Computed values

Formula, Symmetry, Method, Formation energy [eV/atom], experiment
orthorhombic H₆I₂N₂Zn, "Fmm2, #42", HSE06+D3, -0.55, -
alpha-AlF₃, "R-3c, #167", r²SCAN, -3.87, "formation enthalpy -1510.4 kJ/mol, or -3.9136 eV/atom (single crystal, 298.15 K, fluorine combustion calorimetry)"